When TbB3O6 in Pbcn is calculated with r²SCAN, the Tb rms displacement from equilibrium along a, ⟨u_a²⟩^(1/2), at 298 K is 0.078 angstrom, the rms displacement of Tb along the b axis at 298 K is 0.064 angstrom, the root mean square atomic displacement (Tb, ∥ c, 298 K) is 0.058 angstrom, the B rms displacement from equilibrium along a, ⟨u_a²⟩^(1/2), at 298 K is 0.067 angstrom, the rms displacement of B along the b axis at 298 K is 0.074 angstrom and the root mean square atomic displacement (B, ∥ c, 298 K) is 0.063 angstrom.

We ran r2SCAN+rVV10 on K3Ba2US6 in C2/m and found that its phonon free energy at 50 K is 28 meV per atom, its phonon free energy at 100 K is 23 meV per atom, its phonon free energy at 200 K is 2 meV per atom, its phonon free energy at 298 K is -31 meV per atom, its phonon free energy at 600 K is -174 meV per atom and its phonon free energy at 1000 K is -423 meV per atom.

We ran r²SCAN on hexagonal AuAlS2 in P63/mmc and found that its phonon free energy at 50 K is 44 meV per atom, its phonon free energy at 100 K is 40 meV per atom, its phonon free energy at 200 K is 24 meV per atom, its phonon free energy at 298 K is -2 meV per atom, its phonon free energy at 600 K is -120 meV per atom and its phonon free energy at 1000 K is -336 meV per atom.

We ran r²SCAN on Ag4CdSi2S7 in Cc (remark: signs depend on the cell's orientation) and found that its frequency-doubling coefficient d33 is -15.7 pm/V, its frequency-doubling coefficient d11 is 15.3 pm/V, its frequency-doubling coefficient d31 is 7.85 pm/V, its frequency-doubling coefficient d12 is -7.71 pm/V, its frequency-doubling coefficient d32 is -0.33 pm/V and its frequency-doubling coefficient d13 is 0.20 pm/V.